| Crystal | System | Theory | Remark | Potential step (top vacuum minus bottom vacuum) [mV] |
|---|---|---|---|---|
| a bilayer of HfSSe (Se-Hf-S from the bottom) on GaSe midway between AbbA BaC and AbbA CbA stacking | sites lettered from the bottom, anions in capitals, strained to a common lattice | optB86b-vdW | not checked against measurements | -13.0 |